Within PBEsol, MgP [Fm-3m] (wavelength: 532, thickness: 10) is found to have a CIELAB red–green component of -6, a b* color value (+ yellow, − blue) of 70, a chroma of 71, an integrated solar absorptance A_sol of an optically flat surface of 30 %, a light transmittance τv of a layer of thickness 10 nm under daylight illumination of 75 % and a width of the photon-energy interval showing hyperbolic behaviour of 0.00 eV.
Within LDA, LiBe2AlS4 [I-4] is found to have an attenuation length at a wavelength of 30.4 nm from time-dependent DFT of 354.6 nm, an attenuation length at a wavelength of 58.4 nm from time-dependent DFT of 20.0 nm, a 30.4 nm reflectivity calculated with time-dependent DFT of 0.24 %, a 58.4 nm reflectivity calculated with time-dependent DFT of 11.2 % and an absorption length ratio L_abs(30.4 nm)/L_abs(58.4 nm) of 17.7.
Within an independent-particle absorption spectrum (r2SCAN, shifted to HSE06's gap), BaGeTeS [Pmn21] (remark: by direct transitions alone, 0.08 eV above the indirect gap) is found to have a photon energy at which the absorption coefficient reaches 1 μm⁻¹ of 1.35 eV.
Within r2SCAN, SrRhGeH [P4/nmm] is found to have a density of 5.99 g cm⁻³, an energy relative to competing phases of 4 meV atom⁻¹, a cohesive energy per atom of 4.14 eV atom⁻¹ and an electronic density of states at the Fermi level N(EF) of 0.19 per eV per atom.
ThRe2Si2 [Imma] was studied in PET-OMat, Reuss's bound at 300 K (on a structure that the potential relaxed and DFT didn't), where its Reuss bulk modulus at 300 K from a machine-learning interatomic potential equals 153 GPa.
Within r2SCAN, Ga2GeS [I-42d] is found to have a high-frequency dielectric constant of 11.15, a frequency of the lowest Γ-point optical mode of 79 cm^-1 and a max. Gamma-point phonon frequency (incl. LO/TO splitting) of 313 cm^-1.
Pb2PoSe [R-3m] was studied in r2SCAN+rVV10, where its E_f equals -0.48 eV atom⁻¹.
spinel cadmium gallate [Fd-3m] was studied in a calculation of effective masses (r2SCAN on HSE06's structure, without spin-orbit coupling), where its average hole effective mass (r2SCAN) equals 1.72 mₑ, its m*_DOS,e equals 0.24 mₑ, its lightest principal electron mass equals 0.24 mₑ, its electron effective mass in the heaviest direction equals 0.24 mₑ, its energy separation to the next conduction band at the CBM equals 4.33 eV and its hole DOS mass equals 12.81 mₑ.
Within r2SCAN, RbGeBrCl2 [Pna21] is found to have a static εr of 7.2.
Within PBEsol, averaged at 300 K, beta-germanium nitride [P63/m] is found to have a mean hole effective mass mh* of 2.98 mₑ.
Within r2SCAN+rVV10, RbK2Ba3P3 [Amm2] is found to have a density of 3.74 g cm⁻³, an energy relative to competing phases of 79 meV atom⁻¹ and a cohesive energy per atom of 3.04 eV atom⁻¹.
Within HSE06, silver nitrate [R3c] is found to have a computed minimum direct energy gap of 3.77 eV.
ScIrAs [Pnma] was studied in r2SCAN, where its Fermi velocity equals 3.03 10⁵ m/s.
KGaSnO4 [C2/m] (temperature: 300) was studied in PBEsol, where its phonon thermal conductivity κph in the best heat-conducting direction at 300 K (Boltzmann transport, PBEsol functional) equals 6.33 W m⁻¹ K⁻¹, its PBEsol-BTE mean phonon thermal conductivity at 300 K neglecting phonon-isotope scattering equals 4.86 W m⁻¹ K⁻¹, its relative contribution of four-phonon processes to the scattering of heat-carrying modes at 300 K, from the Boltzmann transport equation with the PBEsol functional equals 8 % and its mean free path at which the normalised cumulative κph reaches 0.5 at 300 K in PBEsol BTE calculations equals 15.5 nm.
Within PBEsol, Ca2IrH6 [Fm-3m] is found to have a cell volume per atom of 10.2 Å³ per atom.
Within r2SCAN+rVV10, ZnC2PH6F [P21/c] is found to have a cell volume per atom of 10.4 Å³ per atom.